rhombohedral Cu2YMg2Ge2 [No. 166], point defect As_Ge, 1 out of 14
functional: DFT (PBEsol)
remark: doubtful
substitution energy: 0.03 eV

orthorhombic SnTi2 [No. 63], point defect In_Sn, 1 out of 12
functional: DFT (r2SCAN)
substitution energy: 0.45 eV

Y2Sn3Sb [I41/amd], neutral Y-on-Sn antisite (12-fold site), 24-atom cell
functional: HSE12s
N(E) within ~0.4 eV of E_F: 0.387 states/eV per atom

(100) tetragonal Pt2Ir2La2P3 surface [No. 119], 6.1 Å thick
functional: hybrid DFT (HSE06)
N(E) within ~0.2 eV of E_F: 0.492 states/eV per atom

trigonal Bi2ScBa3O9 [No. 164], point defect In_Bi, 1 out of 4
functional: DFT (PBEsol)
remark: doubtful: the average over energy may be far from the value at the Fermi level itself, and can even change the other way
N(E) within ~0.4 eV of E_F: 0.194 states/eV per atom

trigonal TaSeTe [No. 156]
functional: rVV10
formation energy per atom: -0.46 eV/atom

hexagonal Sn2GeSi [No. 187], neutral point defect V_Sn (next to 3 Ge and 1 Sn), supercell of 32 atoms
functional: HISS
N(E) within ~0.4 eV of E_F: 0.112 states/eV per atom

tetragonal Ni2CoMoSi5 [No. 119]
functional: DFT (PBEsol)
lowest zone-centre optic mode frequency (negative when imaginary): 127.4 1/cm

triclinic V5O12 [No. 1], point defect Ti_V (site 5 of 5), 10% Ti-doped
functional: hybrid DFT (HSE06)
remark: doubtful: the cell isn't fully relaxed
calculated maximum bandgap in the neighbourhood of the Fermi energy: 2.548 eV
calculated E_gap (HOMO-LUMO): 2.548 eV
total spin magnetic moment of the cell: 1 Bohr magnetons
maximum atom-resolved spin moment: 0.749 Bohr magnetons

orthorhombic VMgO3 [No. 63], point defect Sc_V, 1 out of 8
functional: DFT (PBEsol)
remark: doubtful: the cell's symmetry or starting geometry may have kept it from a lower structure
substitution energy: -1.91 eV

AuPO4 [C2/c]
functional: PBEsol+D3(BJ)
remark: doubtful: it includes the strain energy of another functional's geometry
formation energy per atom: -1.24 eV/atom

rhombohedral Zn4HgCd3Te8 [No. 160], vanadium substituting for zinc (site 2 of 4), 1 out of 12
functional: SevenNet-0+D3(BJ) (machine-learned potential)
substitution energy: 0.99 eV

(100) monoclinic Ag2BaSiSe2Te2 surface [No. 5], 14.7 Å thick
functional: DFT (LDA)
remark: doubtful: the cells may differ in a second way, such as a distortion that only some of them made, so their differences needn't come from the stated change
calculated bandgap energy: 1.05 eV

Au9CuIn2 [P4/mmm], Ni substituting for Au (site 3 of 4), 1 in 18
functional: DFT (PBEsol)
N(E) within ~0.4 eV of E_F: 0.354 states/eV per atom

(001) monoclinic Ni5Fe2 surface [No. 15], 12.7 Å thick
functional: HSE12s
remark: doubtful: it includes the strain energy of another functional's geometry
surface energy σ: 1.46 J m⁻²

NbRu5 [Cmmm], (100) surface, 5.7 Å film
functional: DFT (r2SCAN)
surface energy σ: 3.23 J m⁻²

Fe3Co4Ge [P4/mmm], Pt substituting for Co, 1 in 16
functional: r2SCAN+rVV10
N(E) within ~0.4 eV of E_F: 0.390 states/eV per atom
spin polarization P close to the Fermi level: -25.25 %
total spin magnetic moment of the cell: 63.05 Bohr magnetons
maximum atom-resolved spin moment: 3.195 Bohr magnetons

monoclinic AsNbO4 [No. 7], neutral point defect V_O (site 1 of 4), supercell size: 24 atoms, reference: pure elements
functional: DFT (PBEsol)
formation enthalpy: 4.14 eV

A15 PdV3, point defect In_V, 1 out of 24
functional: DFT (r2SCAN)
N(E) within ~0.4 eV of E_F: 1.149 states/eV per atom

monoclinic RbGeFBr2 [No. 11], point defect Bi_Ge, 1 out of 6
functional: hybrid DFT (HSE06)
substitution energy: 1.28 eV

(010) triclinic Ti2V2O7 surface [No. 2], 5.0 Å thick
functional: DFT (LDA)
magnetic moment: 0.36 μB per atom

rhombohedral Bi2CdK4 [No. 166], neutral point defect V_Bi, supercell size: 28 atoms, reference: pure elements
functional: r2SCAN+D4
formation enthalpy: 2.10 eV

tetragonal ZrTi2CrN4 [No. 139], neutral point defect V_Ti, supercell size: 32 atoms, reference: pure elements
functional: MACE-MPA-0 (machine-learned potential)
formation enthalpy: 3.06 eV

orthorhombic SnYSe2O [No. 67]
functional: rVV10
N(E) within ~0.4 eV of E_F: 0.223 states/eV per atom